DFT results

When the wet-etch step in which aqueous F⁻ breaks the Ge-O bond of Ge(OH)$_3$-OSiH$_3$ (cluster model for SiGe oxide) (1 extra explicit H2O, etchant concentration 1 mol/L, stepwise via adduct) is calculated with PBE0-D3(BJ)/SMD//B3LYP-D4 (remark: this method missed its lab check; with so few waters the separated reactants lie too high, so the etchant seems too reactive), the G$_{rel}$ of the reactant complex (RC) at 25 °C, with the infinitely separated reactants set to zero is -16.1 kJ/mol, the G(TS1) − G(separated reactants) for Ge–F formation at 25 °C is -3.1 kJ/mol, the relative Gibbs energy of the intermediate adduct (25 °C, separated reactants taken as zero) is -30.8 kJ/mol, the ΔG$_{TS2}$ relative to the free reactants (Ge-O breaking, T = 25 °C) is 19.9 kJ/mol and the ΔG$_{PC}$ relative to isolated reactants (T = 25 °C) is -18.8 kJ/mol.

When a Ga atom (bonded to 4 O; 3.63 Å from the defect) at an O vacancy holding one H (charge -1; as H on metal; the missing O was bonded to 2 Ga and 1 Zn; nearest metals Zn at 1.7 Å, Ga at 1.7 Å, Ga at 2.1 Å, Zn at 3.4 Å and Ga at 3.5 Å) in amorphous Ga-Zn oxide (Ga:Zn = 1:1) is calculated with r2SCAN meta-GGA (remark: such values missed their lab check; a learned potential made the glass; metals trap two of the electrons; the sign means little, as η is near 1), the ⁷¹Ga NMR quadrupolar coupling parameter C_Q is 9.5 MHz and the η (EFG) is 0.98.

We ran rev-vdW-DF2 on the reaction SiH2Cl2* → SiHCl2* + H* on Si-terminated PtSi(011) (axes b < a < c) precovered with 5.1 F per nm² (1.58 nm² cell) and found that its breaking Si-H bond distance at the TS is 1.80 angstrom, its magnitude of the imaginary frequency at the transition state in the rigid-slab approximation is 114 1/cm, its Q$_{ads}$^TS (Bader, net) is 0.25 e and its ΔE$_{ZPE}$‡ for the forward reaction is -0.04 eV.

When a shorted capacitor of polar (Pca21) Hf0.5Zr0.5O2 (111) between Pt(111) electrodes (6 cation planes thick, ordered alloy, fcc Pt strained to fit the film, abrupt single-domain model, polarization counted from cubic fluorite, with 1/2 O added for each outermost cation at its top interface, at the top electrode) is calculated with RPBE on r2SCAN+rVV10 geometries (remark: the same calculation in r2SCAN+rVV10 missed its lab check; an electrode reconstructed; includes any change in the interface's bonding), the Δφ$_{Bn}$ on switching P from pointing toward the electrode to pointing away from it is -0.36 eV.

We ran HSE06 hybrid DFT on a Cr substitutional on Ti in tetragonal SrTiO$_3$ (I4/mcm, #140) (charge 0, spin 1, about C1 symmetry, nucleus: Cr with 6 O at 1.80 to 2.01 Å, part of the defect and with the most spin) (remark: transition-metal guests' couplings missed their lab check; some of the distortion may be the host's own; the orbital term is left out, and may be large) and found that its isotropic ⁵³Cr hyperfine coupling constant is 29.4 MHz and its anisotropic hyperfine constant b of ⁵³Cr (A∥ = a + 2b) is -13.2 MHz.

We ran HSE06 on r2SCAN geometries on an O atom (bonded to 3 In and 1 Ga; 3.08 Å from the defect) at an O vacancy holding two H (charge +2; as one H on metal and a hydroxyl; the missing O was bonded to 1 In and 2 Ga; nearest metals Ga at 1.9 Å, In at 2.1 Å, Ga at 2.5 Å, In at 3.1 Å and Ga at 3.5 Å) in amorphous In-Ga-Zn oxide (In:Ga:Zn = 2:3:1) (remark: such values missed their lab check; a learned potential made the glass; the sign means little, as η is near 1) and found that its NQCC C_Q for ¹⁷O is 2.80 MHz.

When the 14 O atoms (those within 4 Å of the defect) at an O vacancy holding one H (charge +1; as H on metal; the missing O was bonded to 3 In and 1 Zn; nearest metals Zn at 1.8 Å, In at 2.2 Å, In at 2.3 Å, In at 2.8 Å and In at 2.9 Å) in amorphous In-Zn-O with In:Zn = 1:1 is calculated with r2SCAN meta-GGA (remark: not checked against measurements; a learned potential made the glass; without the cell's charged background, about 0.2 eV higher per unit of positive charge), the average initial-state O 1s core-level binding energy shift relative to the same atoms in the defect-free structure is 0.06 eV.

We ran r2SCAN on HSE06 geometries on a substitutional vanadium impurity in C (Fd$\bar{3}$m, #227) (-1 charge state, spin-1, nearly tetrahedral (T$_d$)) and found that its integrated spin density summed over all C sites is 0.39 electrons and its integrated spin density summed over all V sites is 1.61 electrons.

We ran PBE0-D3(BJ)/SMD//B3LYP-D4 with no outer waters on the aqueous conversion of [Hf(C6H4NO2)(OH)(H2O)5]²⁺ (dodecahedral, singlet, ligand bound by 1 carboxyl O and 1 ring N) to [Hf(C6H4NO2)(OH)(H2O)4]²⁺ (pentagonal bipyramidal, singlet, ligand bound by 1 carboxyl O and 1 ring N) (balanced by liquid water; ligand, in any protonation state: picolinate) (remark: not checked against measurements) and found that its standard Gibbs free energy change at 25 °C is -8.4 kJ/mol.

When a surface O atom (bonded to H and Hf, and to Cu of the adsorbate; 0.1 Å above the adsorbate-free surface's top heavy atom) beside the adsorbed product of the step O-H* + Cu(hfac)(vtms) → O-Cu(vtms)* + Hhfac (vtms = vinyltrimethylsilane) on hydroxylated monoclinic HfO$_2$($\bar{1}$11) surface (2.3 terminal OH/nm², 2.3 bridging OH/nm²) (0.76 nm⁻² coverage) is calculated with r2SCAN on r2SCAN+rVV10 geometries (remark: the product may have lower forms), the Bader effective charge of oxygen in the ground state is -1.27 e and the Q$_{Bader}$ of O (final state, incl. core-hole charge) is -0.81 e.

When the gas-phase dissociative electron attachment e⁻ + Ti(OMe)4(SMe2) → Ti(OMe)4⁻ + Me2S is calculated with ωB97M-V//ωB97X-D3(BJ) (remark: not checked against measurements), the thermochemical threshold at 0 K is -0.19 eV.

When CH$_3$ adsorbed on the Ir(211) surface with 8.2 preadsorbed CH$_3$ per nm² (periodic surface cell of 1.09 square nanometres) is calculated with rev-vdW-DF2, the shortest C–Ir bond length between adsorbate and surface is 2.08 angstrom and the maximum C-H bond length within the adsorbate is 1.10 angstrom.

When a surface S atom (bonded to H and Zn; accepting an H bond from O, donating an H bond to S; 0.1 Å above the adsorbate-free surface's top heavy atom) beside reacted O3 (split into HO2 (with H from the slab, on S) and HOS (with SH from the slab, on Zn)) on zinc-blende ZnS(110) with as many H$_2$S as top-layer Zn, one in three dissociated to SH and H (0.82 nm⁻² coverage) is calculated with r2SCAN+rVV10 (remark: the surface is metastable, as it has a lower form; other products may be lower), the bond distance R(S–H) is 1.35 angstrom, the bond distance R(S–Zn) is 2.26 angstrom, the hydrogen-bond distance from the donated H to the S acceptor is 2.59 angstrom and the H-to-acceptor distance in the hydrogen bond received from oxygen is 2.01 angstrom.

We ran HISS on Si on Ga's site with added H near the interface of Al2O3 on Al0.25Ga0.75N(0001) (3.4 Å into the Al0.25Ga0.75N from interface 1, the Ga face, (0001), of Al0.25Ga0.75N against Al2O3) (remark: one site in one model; shallow levels aren't counted; the passivant doesn't stay bonded at the defect) and found that its most stable defect charge state with the Fermi energy at the valence-band maximum of Al$_{0.25}$Ga$_{0.75}$N is 2 e and its q(E$_F$ = E$_{CBM}$), Al$_{0.25}$Ga$_{0.75}$N is 0.00 e.

When Si–N bond rupture upon HF attack on the silicon nitride model compound SiF$_3$-NHSiH$_3$ in aqueous media (no added explicit water, 1 mol L⁻¹ etchant, associative reaction path) is calculated with B3LYP-D4/C-PCM (remark: this method missed its lab check; ωB97M-V's Si-N barriers are far below those from measured etch rates), the Gibbs free energy increase at 25 °C between the two points that define the ωB97M-V barrier is 79.9 kJ/mol.

We ran r2SCAN meta-GGA on an O vacancy near the interface of amorphous La2O3 on amorphous HfO2 (0.5 Å into the amorphous HfO2 from interface 1, total charge 0, reaction: the O vacancy + H2 → 2 H on its cations) (remark: one path at one site in one model; may include a change elsewhere in the stack; a lower spin state wasn't relaxed; not checked against measurements) and found that its reverse activation energy is 3.41 eV.

We ran r2SCAN meta-GGA on interstitial Li neighboring an Ag substitutional on Zn in wurtzite ZnO (P6$_3$mc, #186) (most favourable atomic arrangement for each defect charge) (remark: not checked against measurements) and found that its min eig(P$_{ij}$), elastic dipole tensor, q = +1, E$_F$ − E$_{VBM}$ = 0 (positive for expansion) is 9.1 eV, its intermediate principal component of the defect elastic dipole in charge state +1, Fermi energy at the valence-band maximum, positive for a defect that expands the host is 12.2 eV and its maximum principal elastic dipole, charge +1, E$_F$ − E$_{VBM}$ = 0 (positive for expansion) is 13.4 eV.

We ran r2SCAN meta-GGA on an O atom (bonded to 4 In; 3.91 Å from the defect) at interstitial H (charge +1; as a hydroxyl; nearest metals In at 2.5 Å, In at 2.6 Å, In at 2.7 Å, In at 2.8 Å and In at 2.9 Å) in non-crystalline In$_2$O$_3$ (remark: not checked against measurements; a learned potential made the glass; without the cell's charged background, about 0.2 eV higher per unit of positive charge; with the core hole its sign may differ) and found that its ΔE$_B$(O 1s, initial state) with respect to the pristine-film O average is 0.31 eV and its initial-state oxygen 1s core-electron binding energy minus that of the same atom without the defect is 0.36 eV.

When K diffusion by exchange with a vacancy in Nb$_2$N (P$\bar{3}$1m, #162) (substitutional on the Nb site, paired with V_Nb) is calculated with r2SCAN meta-GGA, the Q$_{Bader}$(K), lowest-energy state is 0.61 e, the magnetic moment of K in the lowest-energy state is 0 μB, the defect-induced volume change upon relaxation, lowest-energy state is -0.2 Å3, the d$_{min}$(K-N) in the lowest-energy configuration is 2.67 angstrom and the d$_{min}$(K-Nb) in the lowest-energy configuration is 2.77 angstrom.

When Mg on Si's site next to S on O's site in alpha-quartz SiO2 (P3221) (in its lowest form at each charge) is calculated with HSE06 hybrid DFT (remark: not checked against measurements), the charge-state -2 relaxation volume, Fermi level pinned to the valence band edge is 37.3 Å3, the trace of the relaxation volume tensor for q = -2, E$_F$ at the CBM is 3.7 Å3, the rate of change of the formation energy with equibiaxial tensile strain in (001), charge -2, Fermi level at the top of the valence band is -158 meV/%, the lowest slope of formation energy vs. tensile strain among defect orientations, uniaxial stress along [100], charge -2, Fermi level at the valence band maximum is -113 meV/% and the formation energy change per unit tensile strain under [100] uniaxial stress, highest value over orientations, q = -2, E$_F$ at the valence band maximum is -27 meV/%.

When interstitial Fe in rutile SnO$_2$ (q = +2, S = 4/2, n$_{def}$ = 1×10²⁰ cm⁻³, without phonon–carrier scattering, orientational average) is calculated with HSE06 (partly with r2SCAN force constants) + T-matrix and Boltzmann transport (remark: the same calculation in r2SCAN missed its lab check on dopants that give free carriers; the defect's scattering is probably a little low; leaves out scattering by the defect's spin or reorientation), the relative decrease in lattice thermal conductivity κ$_L$ at 300 K is 34 % and the additional thermal resistivity at 300 K is 11 m K/kW.

We ran rev-vdW-DF2//r2SCAN+rVV10 on the reaction Cu* + Br* + pyridine(g) → Cu vacancy + CuBr(py)(g) (py = pyridine) at a top Cu atom (originally bonded to 3 Br) on (110) CuBr surface (in-plane supercell area: 1.78 nm2) (remark: not checked against measurements; the whole slab distorted, so it may not be the real surface) and found that its overall energy of reaction per atom etched is 0.46 eV.

We ran r2SCAN+rVV10 on one N atom on free-standing monolayer 1H-WS$_2$ lacking two S atoms, one from each face and as near each other as possible (at the TS for diffusion through the layer) (remark: bonds of the sheet break open) and found that its distance to the membrane center plane is 0.00 angstrom, its Bader charge q on the N atom is -1.41 e, its site-projected magnetic moment of N inside its PAW sphere is 0.05 μB, its d$_{min}$(guest N–sheet W) is 1.92 angstrom, its maximum atomic displacement Δr$_{max}$ within the membrane is 0.37 angstrom and its sheet deformation energy is 1.58 eV.

When a free-standing 0.6 nm diameter [010] nanowire of Cu$_3$Al (Pmmn, #59) (repeat unit Al$_3$Cu$_9$ (12 atoms), axes chosen so that a is shorter than b) is calculated with r2SCAN meta-GGA (remark: partly reconstructed from the ideal cut), the g(E$_F$), electronic density of states per atom at the Fermi level is 0.508 states/(eV atom).